Computed values

compound & space group & system & theory & remark & result \\
\hline
monoclinic W3TaB4 & #6 & (210)-oriented surface & RPBE & - & RPBE E_ads(NH3, molecular) -1.07 eV \\
cubic AgNi4Zr & #216 & - & r2SCAN & the magnetic order is undecided & magnetic moment 0.00 Bohr magnetons per atom \\
rhombohedral AlGaLa2O6 & #148 & - & HSEsol & - & volume per atom 11.0 Å³/atom \\
CsRbSn2I5Br & Pmc21 & - & r²SCAN+rVV10 & - & computed Eg (direct) 1.00 eV \\